DFT results

- Co substituting for Al at the Σ5 (210)[001] symmetric tilt grain boundary in CsCl-type NiAl, 1.36 solute atoms per nm²: PBEsol (remark: not checked against measurements) segregation energy from the same sort of site in bulk NiAl (negative if bound) (most stable site) -0.35 eV